Relaxed structures from a DFT study of Se on Ge's site at the 90° Shockley partial in Ge (Fd-3m)

They can include metastable forms and reference structures, such as a clean host or a free molecule. Learned potentials proposed many of the starting structures, and made any amorphous part.

The defect in the dipole's cell (Ge575Se, charge +2), relaxed in r2SCAN:
576
Lattice="19.6782 -19.7375 0.0104 21.9969 19.7375 -0.0297 0 0 16.0607" pbc="T T T"
Ge 20.509 -16.855 0.015
Ge 22.79 -16.016 0.014
Ge 15.747 -13.56 0.012
Ge 22.698 -13.559 0.009
Ge 18.065 -12.732 0.013
Ge 24.976 -12.694 0.007
Ge 11.012 -10.267 0.015
Ge 18.025 -10.267 0.009
Ge 24.948 -10.252 0.003
Ge 20.347 -9.451 0.007
Ge 20.372 -6.99 0.008
Ge 27.268 -6.997 -0.005
Ge 15.735 -6.157 0.002
Ge 22.696 -6.171 0.003
Ge 29.576 -6.2 0.016
Ge 8.613 -6.139 0.008
Ge 29.61 -3.754 0.023
Ge 15.832 -3.688 0.003
Ge 22.792 -3.712 0.004
Ge 3.83 -2.876 0.02
Ge 18.204 -2.88 0.002
Ge 25.125 -2.898 -0.005
Ge 18.514 -0.427 0.01
Ge 1.131 0.415 0.031
Ge 20.848 0.416 -0.011
Ge 35.562 2.81 -0.001
Ge 7.673 2.918 -0.005
Ge 21.136 2.868 0.001
Ge 14.355 3.02 0.016
Se 30.639 3.6 0.039
Ge 23.481 3.709 0
Ge 37.855 3.714 -0.004
Ge 16.657 3.766 0.004
Ge 16.718 6.201 0.006
Ge 23.595 6.169 -0.001
Ge 30.671 6.249 0.02
Ge 19.022 7.008 -0.002
Ge 25.934 6.987 0.001
Ge 33.06 6.957 -0.012
Ge 12.159 9.456 -0.014
Ge 19.045 9.455 0.001
Ge 25.975 9.455 -0.002
Ge 14.458 10.251 0.023
Ge 21.347 10.283 -0.007
Ge 28.308 10.267 0.009
Ge 21.315 12.74 -0.01
Ge 28.29 12.748 -0.005
Ge 16.722 13.503 -0.016
Ge 23.618 13.566 -0.011
Ge 23.525 16.026 -0.013
Ge 18.9 16.83 -0.016
Ge 31.923 -3.004 0.148
Ge 3.497 -0.412 0.082
Ge 7.95 0.451 0.072
Ge 14.435 12.684 0.056
Ge 13.923 0.642 0.275
Ge 32.502 -0.669 0.692
Ge 11.604 0.65 1.304
Ge 34.809 -0.637 1.728
Ge 11.042 3.002 1.841
Ge 12.201 -6.078 1.944
Ge 12.233 -3.573 1.875
Ge 24.324 0.398 1.944
Ge 8.717 7.066 1.937
Ge 17.059 -16.855 2.025
Ge 19.351 -16.012 2.026
Ge 19.241 -13.555 2.019
Ge 26.125 -13.526 1.999
Ge 14.529 -12.783 2.02
Ge 21.543 -12.73 2.015
Ge 14.509 -10.288 2.013
Ge 21.505 -10.274 2.012
Ge 28.377 -10.25 1.983
Ge 16.849 -9.459 2.02
Ge 30.691 -9.498 2.002
Ge 9.844 -9.427 2.03
Ge 23.808 -9.441 2.012
Ge 30.683 -7.079 2.009
Ge 16.876 -6.98 2.022
Ge 23.832 -6.99 2.011
Ge 9.845 -6.916 2.012
Ge 19.221 -6.171 2.017
Ge 26.143 -6.177 2.004
Ge 5.035 -3.685 2.034
Ge 19.322 -3.704 2.021
Ge 26.229 -3.724 2.007
Ge 35.228 -3.028 2.009
Ge 21.671 -2.881 2.01
Ge 28.545 -2.931 2.041
Ge 7.356 -2.824 2.043
Ge 14.678 -2.816 1.988
Ge 28.783 -0.468 1.966
Ge 21.951 -0.426 1.992
Ge 17.488 0.424 2.04
Ge 39.373 0.418 1.987
Ge 4.266 2.887 2.015
Ge 17.712 2.88 2.016
Ge 24.621 2.851 1.994
Ge 34.232 3.561 1.986
Ge 20.033 3.707 2.013
Ge 27.015 3.669 2.043
Ge 6.511 3.769 1.98
Ge 13.271 3.898 1.998
Ge 27.107 6.145 1.998
Ge 34.181 6.075 2.009
Ge 20.139 6.164 2.007
Ge 13.297 6.303 2.01
Ge 15.607 7.034 2.014
Ge 22.457 6.999 2.007
Ge 29.511 9.444 2.009
Ge 15.61 9.461 2.026
Ge 22.495 9.46 2.005
Ge 17.902 10.28 2.008
Ge 24.815 10.286 2.004
Ge 17.866 12.723 2.007
Ge 24.794 12.752 2.001
Ge 20.153 13.554 2
Ge 27.114 13.583 2.003
Ge 20.055 16.004 1.992
Ge 22.333 16.847 1.992
Ge 22.022 19.309 2.002
Ge 32.972 -6.289 2.101
Ge 15.174 -0.384 2.086
Ge 4.671 0.436 2.088
Ge 29.47 6.927 2.078
Ge 32.962 -3.865 2.159
Ge 7.085 -0.353 2.197
Ge 31.788 2.719 2.204
Ge 31.084 0.312 2.399
Ge 11.739 -0.355 3.607
Ge 35.768 0.347 3.83
Ge 11.131 -2.764 3.911
Ge 38.184 -0.441 3.936
Ge 27.651 0.37 3.945
Ge 9.887 3.854 3.862
Ge 9.872 6.276 3.921
Ge 20.519 -16.851 4.032
Ge 22.796 -16.009 4.033
Ge 15.738 -13.58 4.025
Ge 22.694 -13.559 4.023
Ge 18.057 -12.747 4.024
Ge 24.98 -12.728 4.017
Ge 11.011 -10.291 4.032
Ge 18.026 -10.281 4.022
Ge 24.94 -10.285 4.015
Ge 20.347 -9.46 4.019
Ge 27.232 -9.469 3.998
Ge 13.341 -9.422 4.011
Ge 20.376 -6.998 4.019
Ge 27.233 -7.042 4.01
Ge 13.353 -6.918 3.987
Ge 29.544 -6.313 4.012
Ge 22.696 -6.17 4.017
Ge 8.683 -6.051 4.032
Ge 15.716 -6.129 4.027
Ge 29.571 -3.908 4.028
Ge 36.339 -3.776 4.045
Ge 22.796 -3.713 4.014
Ge 15.786 -3.647 4.035
Ge 8.671 -3.529 4.023
Ge 3.8 -2.886 4.031
Ge 18.181 -2.865 4.03
Ge 25.119 -2.892 4.009
Ge 3.477 -0.422 4.036
Ge 25.336 -0.435 3.99
Ge 1.151 0.425 4.011
Ge 20.865 0.414 4.037
Ge 35.496 2.817 3.991
Ge 14.291 2.907 3.982
Ge 21.153 2.868 4.015
Ge 7.621 3.017 4.015
Ge 16.602 3.712 4.019
Ge 23.501 3.702 4.015
Ge 37.82 3.689 3.987
Ge 16.695 6.165 4.021
Ge 23.613 6.169 4.006
Ge 33.008 6.937 4.021
Ge 19.004 6.984 4.013
Ge 25.956 6.989 4.013
Ge 12.159 7.07 4.015
Ge 19.034 9.435 4.011
Ge 12.152 9.489 4.022
Ge 25.998 9.468 4.005
Ge 14.465 10.242 4.041
Ge 21.336 10.272 4.013
Ge 28.337 10.297 4.018
Ge 21.305 12.728 4.009
Ge 28.34 12.796 4.003
Ge 16.72 13.519 4.025
Ge 23.607 13.555 4.006
Ge 23.504 16.012 4
Ge 18.905 16.845 3.998
Ge 18.493 -0.412 4.087
Ge 14.032 0.446 4.064
Ge 28.149 2.798 4.056
Ge 30.655 6.094 4.099
Ge 14.45 12.664 4.076
Ge 31.8 -3.01 4.175
Ge 30.58 3.595 4.166
Ge 8.049 0.629 4.301
Ge 31.233 -0.658 4.725
Ge 10.358 0.64 5.342
Ge 28.913 -0.65 5.752
Ge 39.354 0.41 5.943
Ge 10.921 2.981 5.871
Ge 17.021 -16.865 6.033
Ge 19.325 -16.027 6.035
Ge 19.229 -13.567 6.035
Ge 26.124 -13.511 6.039
Ge 14.562 -12.735 6.029
Ge 21.533 -12.742 6.032
Ge 14.532 -10.258 6.015
Ge 21.494 -10.285 6.03
Ge 28.385 -10.26 6.001
Ge 23.798 -9.459 6.022
Ge 30.684 -9.464 6.037
Ge 9.838 -9.436 6.04
Ge 16.865 -9.444 6.026
Ge 16.892 -6.975 6.023
Ge 23.816 -7.011 6.025
Ge 30.679 -7.044 6.045
Ge 9.845 -6.931 6.035
Ge 19.234 -6.167 6.025
Ge 26.122 -6.209 6.017
Ge 12.194 -6.087 6.011
Ge 26.18 -3.772 6.021
Ge 5.018 -3.709 6.027
Ge 19.339 -3.706 6.024
Ge 12.22 -3.585 5.985
Ge 28.483 -3.03 6.007
Ge 21.687 -2.877 6.023
Ge 35.173 -2.926 6.028
Ge 7.319 -2.821 6.02
Ge 34.898 -0.459 5.951
Ge 21.978 -0.425 6.036
Ge 24.311 0.42 6.019
Ge 4.272 2.9 6.029
Ge 17.7 2.872 6.029
Ge 24.627 2.872 6.027
Ge 13.231 3.742 5.998
Ge 20.031 3.699 6.022
Ge 26.997 3.69 6.033
Ge 34.321 3.672 6.027
Ge 6.522 3.793 6.043
Ge 34.24 6.147 6.019
Ge 13.265 6.187 6.006
Ge 20.139 6.16 6.02
Ge 27.107 6.159 6.024
Ge 8.733 7.045 5.956
Ge 15.572 6.989 6.029
Ge 22.462 6.986 6.017
Ge 15.593 9.429 6.046
Ge 22.496 9.448 6.016
Ge 29.499 9.458 6.032
Ge 17.894 10.246 6.02
Ge 24.817 10.27 6.016
Ge 17.87 12.688 6.017
Ge 24.789 12.737 6.01
Ge 20.148 13.555 6.014
Ge 27.107 13.561 6.011
Ge 20.06 16.013 6.01
Ge 22.341 16.852 6.008
Ge 22.042 19.318 5.981
Ge 32.976 -6.268 6.086
Ge 32.955 -3.844 6.14
Ge 14.632 -2.814 6.068
Ge 6.803 -0.383 6.129
Ge 4.501 0.433 6.068
Ge 17.316 0.429 6.097
Ge 32.004 2.796 6.141
Ge 29.458 6.971 6.063
Ge 14.89 -0.346 6.204
Ge 32.62 0.383 6.43
Ge 10.228 -0.389 7.62
Ge 10.852 -2.8 7.916
Ge 27.94 0.34 7.85
Ge 36.043 0.378 7.923
Ge 9.89 3.841 7.912
Ge 20.505 -16.856 8.046
Ge 22.788 -16.016 8.044
Ge 15.742 -13.562 8.042
Ge 22.697 -13.559 8.039
Ge 18.059 -12.734 8.044
Ge 24.976 -12.694 8.037
Ge 11.013 -10.289 8.046
Ge 18.025 -10.267 8.04
Ge 24.948 -10.252 8.033
Ge 13.349 -9.449 8.024
Ge 20.347 -9.449 8.038
Ge 27.25 -9.436 8.008
Ge 13.379 -6.961 8.001
Ge 20.375 -6.987 8.038
Ge 27.268 -6.996 8.025
Ge 15.734 -6.157 8.032
Ge 22.699 -6.166 8.034
Ge 29.575 -6.197 8.047
Ge 8.613 -6.14 8.039
Ge 36.326 -3.799 8.01
Ge 8.529 -3.664 8.029
Ge 15.833 -3.688 8.033
Ge 22.802 -3.704 8.035
Ge 18.205 -2.879 8.032
Ge 25.134 -2.882 8.026
Ge 18.516 -0.427 8.04
Ge 25.515 -0.439 7.959
Ge 38.346 -0.438 7.985
Ge 20.85 0.417 8.02
Ge 28.208 2.807 7.988
Ge 35.533 2.816 8.031
Ge 7.673 2.917 8.025
Ge 21.146 2.868 8.033
Ge 14.356 3.019 8.047
Ge 23.491 3.704 8.032
Ge 37.833 3.71 8.025
Ge 16.659 3.765 8.035
Ge 30.656 6.091 8.044
Ge 16.719 6.201 8.036
Ge 23.604 6.165 8.03
Ge 9.865 6.262 7.965
Ge 33.002 6.943 8.019
Ge 12.163 7.035 8.008
Ge 19.023 7.007 8.029
Ge 25.944 6.979 8.032
Ge 25.98 9.448 8.028
Ge 12.158 9.456 8.016
Ge 19.046 9.454 8.032
Ge 21.349 10.282 8.023
Ge 28.312 10.265 8.04
Ge 21.315 12.739 8.021
Ge 28.291 12.743 8.026
Ge 16.72 13.504 8.014
Ge 23.619 13.566 8.019
Ge 23.525 16.026 8.017
Ge 18.897 16.833 8.014
Ge 29.611 -3.751 8.055
Ge 3.831 -2.878 8.051
Ge 3.496 -0.414 8.112
Ge 1.13 0.416 8.061
Ge 7.95 0.45 8.102
Ge 30.616 3.59 8.071
Ge 14.456 10.255 8.052
Ge 14.433 12.688 8.085
Ge 31.921 -2.99 8.182
Ge 13.923 0.642 8.306
Ge 32.484 -0.649 8.709
Ge 11.604 0.649 9.334
Ge 34.794 -0.636 9.747
Ge 12.233 -3.574 9.905
Ge 11.042 3.002 9.871
Ge 19.24 -13.556 10.047
Ge 26.125 -13.527 10.029
Ge 14.513 -12.79 10.047
Ge 21.542 -12.731 10.045
Ge 14.507 -10.293 10.039
Ge 21.505 -10.274 10.041
Ge 28.377 -10.25 10.012
Ge 16.846 -9.461 10.049
Ge 30.69 -9.498 10.032
Ge 23.808 -9.44 10.042
Ge 30.683 -7.08 10.038
Ge 23.833 -6.989 10.041
Ge 9.846 -6.92 10.041
Ge 19.222 -6.17 10.047
Ge 26.144 -6.173 10.033
Ge 12.2 -6.079 9.972
Ge 26.234 -3.72 10.035
Ge 35.224 -3.023 10.038
Ge 21.674 -2.878 10.039
Ge 14.678 -2.815 10.017
Ge 28.805 -0.456 9.986
Ge 21.96 -0.423 10.019
Ge 24.332 0.403 9.965
Ge 39.37 0.42 10.015
Ge 4.265 2.886 10.044
Ge 17.715 2.88 10.047
Ge 24.651 2.855 10.022
Ge 34.179 3.537 10.025
Ge 20.036 3.707 10.04
Ge 27.043 3.65 10.01
Ge 6.51 3.769 10.009
Ge 13.271 3.898 10.028
Ge 27.125 6.131 10.025
Ge 34.169 6.058 10.016
Ge 20.142 6.163 10.038
Ge 13.298 6.303 10.041
Ge 15.606 7.035 10.044
Ge 22.46 6.997 10.034
Ge 8.717 7.066 9.967
Ge 29.51 9.433 10.042
Ge 22.497 9.459 10.035
Ge 17.902 10.28 10.038
Ge 24.817 10.284 10.031
Ge 17.866 12.723 10.036
Ge 24.794 12.75 10.03
Ge 20.152 13.555 10.029
Ge 27.115 13.581 10.033
Ge 20.054 16.005 10.021
Ge 22.332 16.847 10.022
Ge 22.019 19.309 10.032
Ge 17.051 -16.855 10.051
Ge 19.346 -16.013 10.055
Ge 9.84 -9.43 10.052
Ge 16.876 -6.981 10.052
Ge 32.97 -6.285 10.132
Ge 5.036 -3.687 10.066
Ge 19.325 -3.703 10.051
Ge 28.547 -2.919 10.071
Ge 7.356 -2.824 10.073
Ge 15.175 -0.385 10.116
Ge 4.67 0.435 10.118
Ge 17.488 0.424 10.069
Ge 31.725 2.752 10.144
Ge 29.485 6.928 10.058
Ge 15.61 9.462 10.055
Ge 32.959 -3.862 10.189
Ge 7.084 -0.354 10.227
Ge 31.099 0.348 10.442
Ge 11.739 -0.355 11.638
Ge 35.763 0.347 11.848
Ge 11.131 -2.764 11.94
Ge 9.887 3.854 11.892
Ge 15.737 -13.581 12.046
Ge 24.98 -12.728 12.047
Ge 24.94 -10.285 12.045
Ge 20.347 -9.46 12.049
Ge 27.232 -9.469 12.028
Ge 13.342 -9.422 12.037
Ge 20.376 -6.999 12.048
Ge 27.234 -7.042 12.039
Ge 13.353 -6.918 12.015
Ge 29.544 -6.313 12.042
Ge 22.696 -6.17 12.047
Ge 22.796 -3.714 12.042
Ge 25.118 -2.893 12.038
Ge 25.336 -0.437 12.011
Ge 38.181 -0.441 11.966
Ge 1.15 0.424 12.04
Ge 27.651 0.366 11.961
Ge 35.499 2.816 11.994
Ge 14.29 2.908 12.012
Ge 21.156 2.868 12.046
Ge 7.621 3.018 12.044
Ge 16.602 3.712 12.048
Ge 23.505 3.702 12.025
Ge 37.822 3.688 12.021
Ge 23.615 6.169 12.036
Ge 9.872 6.277 11.951
Ge 33.009 6.937 12.031
Ge 19.004 6.985 12.042
Ge 25.957 6.989 12.022
Ge 12.159 7.071 12.045
Ge 19.034 9.436 12.041
Ge 25.998 9.467 12.033
Ge 21.336 10.272 12.041
Ge 28.337 10.296 12.039
Ge 21.305 12.729 12.038
Ge 28.34 12.795 12.037
Ge 23.607 13.555 12.035
Ge 23.504 16.012 12.029
Ge 18.905 16.845 12.028
Ge 20.518 -16.851 12.061
Ge 22.796 -16.009 12.061
Ge 22.693 -13.559 12.053
Ge 18.057 -12.748 12.052
Ge 11.012 -10.292 12.053
Ge 18.025 -10.282 12.05
Ge 8.683 -6.051 12.059
Ge 15.716 -6.129 12.056
Ge 29.571 -3.908 12.054
Ge 36.339 -3.775 12.071
Ge 15.787 -3.647 12.064
Ge 8.671 -3.529 12.054
Ge 3.801 -2.886 12.061
Ge 18.181 -2.865 12.059
Ge 3.477 -0.422 12.067
Ge 18.494 -0.412 12.116
Ge 14.033 0.446 12.094
Ge 20.866 0.414 12.061
Ge 28.146 2.795 12.053
Ge 30.656 6.094 12.095
Ge 16.695 6.166 12.05
Ge 12.153 9.489 12.051
Ge 14.466 10.242 12.071
Ge 14.451 12.663 12.104
Ge 16.72 13.52 12.054
Ge 31.803 -3.014 12.211
Ge 30.575 3.594 12.158
Ge 8.049 0.63 12.331
Ge 31.233 -0.66 12.745
Ge 10.358 0.641 13.372
Ge 28.912 -0.661 13.76
Ge 10.92 2.982 13.901
Ge 14.535 -10.253 14.041
Ge 28.385 -10.26 14.031
Ge 26.121 -6.212 14.047
Ge 12.195 -6.087 14.039
Ge 26.176 -3.776 14.049
Ge 12.22 -3.584 14.015
Ge 28.481 -3.038 14.036
Ge 7.318 -2.82 14.049
Ge 34.908 -0.457 13.977
Ge 24.305 0.414 14.038
Ge 39.355 0.408 13.971
Ge 13.231 3.743 14.028
Ge 20.029 3.7 14.048
Ge 26.977 3.709 14.008
Ge 13.265 6.188 14.037
Ge 20.137 6.161 14.05
Ge 34.253 6.161 14.026
Ge 8.733 7.045 13.986
Ge 22.459 6.988 14.043
Ge 29.445 6.968 14.048
Ge 22.494 9.45 14.046
Ge 17.894 10.246 14.05
Ge 24.815 10.271 14.042
Ge 17.87 12.688 14.046
Ge 24.788 12.738 14.04
Ge 20.148 13.555 14.044
Ge 27.106 13.564 14.04
Ge 20.061 16.012 14.039
Ge 22.342 16.851 14.038
Ge 22.043 19.318 14.012
Ge 17.03 -16.866 14.06
Ge 19.33 -16.026 14.066
Ge 19.229 -13.567 14.064
Ge 26.124 -13.51 14.069
Ge 14.576 -12.73 14.056
Ge 21.533 -12.742 14.062
Ge 21.494 -10.285 14.06
Ge 23.798 -9.46 14.052
Ge 30.685 -9.465 14.067
Ge 9.842 -9.434 14.061
Ge 16.869 -9.443 14.055
Ge 16.892 -6.974 14.052
Ge 23.815 -7.013 14.055
Ge 30.68 -7.044 14.074
Ge 9.845 -6.927 14.064
Ge 32.98 -6.274 14.117
Ge 19.234 -6.168 14.055
Ge 5.017 -3.707 14.058
Ge 19.337 -3.707 14.054
Ge 21.684 -2.88 14.052
Ge 35.177 -2.927 14.058
Ge 14.633 -2.814 14.098
Ge 21.97 -0.428 14.064
Ge 4.501 0.433 14.098
Ge 17.316 0.429 14.125
Ge 32.075 2.763 14.056
Ge 4.272 2.9 14.059
Ge 17.698 2.873 14.059
Ge 24.603 2.866 14.057
Ge 34.374 3.691 14.061
Ge 6.522 3.793 14.073
Ge 27.089 6.173 14.052
Ge 15.572 6.989 14.059
Ge 15.593 9.428 14.075
Ge 29.501 9.468 14.065
Ge 32.96 -3.852 14.168
Ge 6.803 -0.383 14.16
Ge 14.89 -0.346 14.234
Ge 32.614 0.349 14.474
Ge 10.228 -0.388 15.65
Ge 10.852 -2.8 15.947
Ge 27.925 0.279 15.87
Ge 9.889 3.841 15.942
Ge 27.25 -9.437 16.039
Ge 13.379 -6.957 16.031
Ge 36.329 -3.8 16.041
Ge 25.479 -0.453 15.99
Ge 38.354 -0.44 16.015
Ge 36.049 0.369 15.954
Ge 27.982 2.748 16.027
Ge 9.865 6.263 15.996
Ge 12.163 7.035 16.039
Ge 13.358 -9.446 16.054
Ge 8.529 -3.662 16.058
